DFT results

| Crystal | System | Theory | Remark | Result |
|---|---|---|---|---|
| bare (001) surface of monoclinic HfO$_2$ | C atom (bonded to 3 H and N; one of 8 alike) of intact adsorbed Hf(NMe2)4, surface concentration Γ = 0.95 nm⁻² | r2SCAN on r2SCAN+rVV10 geometries | the surface is metastable, as it has a lower form; partly dissociated, with a bond stretched by over 18%; includes a rearrangement of the slab | ground-state QTAIM charge of C 0.29 e; Bader charge on C in the core-hole state, including the charge of the hole -0.81 e; core-hole-induced increase in the adsorbate's Bader electron count (overestimates CT) 0.15; spread of the C 1s initial-state shifts across like atoms (highest minus lowest) 0.47 eV |
| non-crystalline Al$_2$O$_3$ with OH, rearranged, then with added HCl at an areal density of 0.9 nm⁻² | recoil ejection of Cl from the surface, Cl coordinated to 1 Al of the surface, topmost atom 0.34 Å higher, Cl kicked straight out along the normal, lateral cell area 1.11 nm², 0 K | r2SCAN+rVV10 on r2SCAN geometries | not checked against measurements; a learned potential made the glass | unrelaxed removal energy of neutral Cl (all atoms fixed) 5.59 eV |
| reaction Ir(C2H4)2(acac)* → Ir(C2H4)(acac)* + C2H4* on Ir(111) precovered with 5.6 NH per nm² | 1.61 nm² cell, acac: acetylacetonate | rev-vdW-DF2 | this method missed its lab check on clean surfaces' barriers; the layer has a lower arrangement that the search missed; the layer rearranges into a higher form than its reference, and a lower one may exist; the search may have missed a lower arrangement of the layer; the clean surface's value is doubtful; it binds differently on the clean surface | E$_{TS}$(covered) − E$_{TS}$(clean), both relative to the gas phase 1.76 eV |
| amorphous indium gallium oxide with an atomic In:Ga ratio of 1:5 | O atom (bonded to 2 Ga at 1.78 to 1.80 Å), pristine structure from quench run 3 | HSE06 on r2SCAN geometries | such values missed their lab check; a learned potential made the glass | ¹⁷O quadrupole coupling constant (C_Q) 4.71 MHz |
| (2×1)-reconstructed Si$_{0.5}$Ge$_{0.5}$(100) surface with each dimer atom terminated by one chlorine atom | etch step (*Ge)GeCl3 + H(g) → *Ge• + GeHCl3(g) (H• breaking the last Ge-Ge back bond; once the site has reacted with 2 Cl2), at a site with one Ge that starts bonded to Cl at 2.17, Cl at 2.17, Cl at 2.19 and Ge at 2.57 Å, whose 2.57 Å bond breaks, 1.22 nm² cell | RPBE//r2SCAN+rVV10 | r2SCAN+rVV10 missed its lab check on barriers; a lower path may exist; includes the strain of a crowded layer; one random arrangement of the alloy; semilocal DFT tends to lower or remove radicals' barriers | activation energy from the adsorbed state 0.36 eV; barrier height relative to the separated reactants 0.44 eV; maximum energy increase from any state to any later state along the reaction path, counting desorption 0.44 eV |
| HF$_2$⁻-induced Si–Si cleavage of Si(SiH$_3$)(OH)$_2$-SiH$_3$ in water (cluster model for Si) | no additional explicit waters, 1 M etchant, associative pathway | LC-ωPBE-D3(BJ)/SMD//B3LYP-D4 | this method missed its lab check; with so few waters the separated reactants lie too high, so the etchant seems too reactive | ΔG of the reactant complex vs. separated reactants (25 °C) 1.7 kJ/mol; Gibbs energy of activation Δ‡G for TS1 measured from the isolated reactants (formation of the Si-F bond, 25 °C) 38.3 kJ/mol; ΔG$_{IM}$ relative to the sum of the isolated reactants (adduct intermediate, T = 25 °C) 21.7 kJ/mol; second transition-state free energy at 25 °C for silicon–silicon bond cleavage with 2 hydrogen transfers, referenced to infinitely separated reactants 56.5 kJ/mol; product-complex free energy at 25 °C, referenced to the free reactants -114.5 kJ/mol |
| Si on C's site near the interface of nitrided SiO2 on the polar faces of 4H-SiC | 6.4 Å into the 4H-SiC from interface 1, the Si face, (0001), of 4H-SiC against nitrided SiO2, at a site bonded to 4 Si | DFT-HSE06 | one site in one model | integrated spin density in charge state +1 1 μB; closest-neighbor bond length of the Si atom, to another Si, charge state +1 2.156 angstrom; net atomic charge on the Si atom from IAO population analysis, charge state +1 -0.12 e; largest Hirshfeld-projected spin on any one atom, an Si atom, charge state +1 0.22 μB |
| 4H-silicon carbide | nitrogen substituting for carbon next to a carbon-on-silicon antisite, charge-state-specific ground-state geometry | DFT-r2SCAN | not checked against measurements | lowest eigenvalue of the elastic dipole tensor in charge state +1, with the Fermi level at the VBM (positive for lattice expansion) -22.3 eV; middle principal elastic dipole moment at charge +1, Fermi level at VBM (sign convention: positive expands the crystal) -16.0 eV; highest principal component of the elastic dipole tensor, P$_{max}$ (charge state +1, Fermi level at the valence band maximum, positive for expansion of the host) 2.5 eV |